First-principles data

[LDA] FeRu3 [P63/mmc], (0001) surface, 8.3 Å film (remark: doubtful): DOS near EF (about ±0.2 eV) = 1.327 states/eV per atom
[PBEsol] ZrNbC₂ (112̄0) surface [R3̄m], 4.8 Å film: DOS near EF (about ±0.2 eV) = 0.541 states/eV per atom
[PBEsol] β-manganese monoboride: DOS near EF (about ±0.2 eV) = 0.552 states/eV per atom, electron spin polarization in an energy window around EF = 29.48 %, maximum local spin moment = 1.742 μB
[PBE+D3(BJ)] GeSiCSn (112̄0) surface [P3m1], 5.6 Å film: DOS near EF (about ±0.2 eV) = 0.361 states/eV per atom
[PBE] Ru₂Rh [C2/c]: DOS near EF (about ±0.2 eV) = 0.832 states/eV per atom
[r²SCAN] L12 ScPt3 [Pm-3m]: DOS near EF (about ±0.2 eV) = 0.681 states/eV per atom, average Fermi velocity = 4.006 10⁵ m/s
[PBEsol] CoCuSbAs [P3m1], (11-20) surface, 5.7 Å film: DOS near EF (about ±0.2 eV) = 0.766 states/eV per atom
[r²SCAN] RuCuAl₄ (101) surface [P4/mmm], 6.7 Å film (remark: doubtful): DOS near EF (about ±0.2 eV) = 0.503 states/eV per atom
[PBE] Pt2Pd3, (100) film, about 8 Å thick ({211} on the underlying cubic axes), with Zn for the outermost Pd: DOS near EF (about ±0.2 eV) = 1.175 states/eV per atom
[PBE] TiNbAlC (101̄0) surface [P3̄m1], 13.3 Å film: DOS near EF (about ±0.2 eV) = 0.554 states/eV per atom
[PBE] TaVC (112̄0) surface [P3m1], 7.6 Å film: DOS near EF (about ±0.2 eV) = 0.789 states/eV per atom
[MS2] C54 titanium disilicide: DOS near EF (about ±0.2 eV) = 0.345 states/eV per atom